| compound | symmetry | method | result |
|---|---|---|---|
| Ca2 Ce1 P4 Th1 | P2/m | r2SCAN+rVV10 shifted to the HSE06 gap | refractive index at 589 nm (at 8° from c) 3.08; refractive index at 589 nm (along b) 3.19; refractive index at 589 nm (nearly perpendicular to the bc plane) 3.13 |
| Be1 Cs2 Rb2 Sb2 | R$\bar{3}$m | r2SCAN+rVV10 shifted to the HSE06 gap | refractive index at 589 nm (across c) 2.50; refractive index at 589 nm (along c) 3.41 |
| AcCmZr$_2$O$_7$ | Imma | r2SCAN shifted to the HSE06 gap | refractive index at 589 nm (along a) 2.07; refractive index at 589 nm (along b) 2.08; refractive index at 589 nm (along c) 2.07 |
| BaPtO3 | C2/m | r2SCAN shifted to the HSE06 gap | refractive index at 589 nm (along b) 2.15; refractive index at 589 nm (nearly perpendicular to the bc plane) 2.15; refractive index at 589 nm (at 4° from c) 2.45 |
| Cl6 Li2 Pb1 Sn1 | R3 | r2SCAN shifted to the HSE06 gap + SOC | refractive index at 589 nm (across c) 2.10; refractive index at 589 nm (along c) 2.07 |
| C$_{15}$H$_{12}$N$_2$O | P$\bar{1}$ | r2SCAN+rVV10 shifted to the HSE06 gap | refractive index at 589 nm (at 56° from b) 1.67; refractive index at 589 nm (at 33° from c) 1.96; refractive index at 589 nm (at 41° from a) 2.08 |
| Er1 O9 P3 | Cc | r2SCAN shifted to the HSE06 gap | refractive index at 589 nm (along b) 1.56; refractive index at 589 nm (nearly perpendicular to the ab plane) 1.56; refractive index at 589 nm (at 6° from a) 1.57 |
| Bi3 Se6 Y1 | P2$_1$/m | r2SCAN shifted to the HSE06 gap + SOC | refractive index at 589 nm (along b) 3.97; refractive index at 589 nm (at 53° from c) 4.25; refractive index at 589 nm (at 36° from a) 4.78 |
| Ag1 F6 Sb1 Se2 | C2/c | r2SCAN shifted to the HSE06 gap | refractive index at 589 nm (at 8° from c) 1.84; refractive index at 589 nm (nearly perpendicular to the bc plane) 1.92; refractive index at 589 nm (along b) 1.93 |
| Gd2 N4 Np1 | Pbam | r2SCAN shifted to the HSE06 gap | refractive index at 589 nm (along a) 2.91; refractive index at 589 nm (along b) 2.95; refractive index at 589 nm (along c) 2.93 |
| Au2 Cl1 I1 Rb4 | P2/m | r2SCAN+rVV10 shifted to the HSE06 gap | refractive index at 589 nm (perpendicular to the ab plane) 1.96; refractive index at 589 nm (along b) 2.00; refractive index at 589 nm (along a) 2.00 |
| Ca7 Mn5 O24 Sr1 Ti3 | Cm | r2SCAN+U shifted to the HSE06 gap | refractive index at 589 nm (along b) 2.67; refractive index at 589 nm (nearly perpendicular to the bc plane) 2.69; refractive index at 589 nm (at 9° from c) 2.70 |
| Ba2HfS4 | Pnma | r2SCAN+rVV10 shifted to the HSE06 gap | refractive index at 589 nm (along a) 2.39; refractive index at 589 nm (along b) 2.35; refractive index at 589 nm (along c) 2.30 |
| Hf1 Rb2 Se6 Y2 | C2/m | r2SCAN+rVV10 shifted to the HSE06 gap | refractive index at 589 nm (perpendicular to the ab plane) 2.34; refractive index at 589 nm (along a) 2.60; refractive index at 589 nm (along b) 2.61 |
| Ba1 Mn1 S4 Sr2 | Cmcm | r2SCAN+rVV10 shifted to the HSE06 gap | refractive index at 589 nm (along a) 2.26; refractive index at 589 nm (along b) 2.23; refractive index at 589 nm (along c) 2.22 |
| Er1 K3 Nd2 O6 | C2/m | r2SCAN shifted to the HSE06 gap | refractive index at 589 nm (perpendicular to the ab plane) 1.80; refractive index at 589 nm (along a) 1.89; refractive index at 589 nm (along b) 1.89 |